First-principles data

formula, system, theory, remark, "E(-1/-2) − E_V, with E_V of amorphous ZrO2 [eV]"
defect complex V_O + 2 H near the heterointerface of an amorphous ZrO2 film on amorphous Al2O3, "0.1 Å deep in a-Al2O3, measured from interface 1", TASK, one site in one model; one charge is only metastable; the glass itself may hold the carrier; the same calculation in HSE06 missed its lab check, 4.88